When MgHgZn₂S₄ in P3m1 is calculated with r²SCAN (remark: without LO-TO splitting), the ω_max(Γ) is 386 1/cm.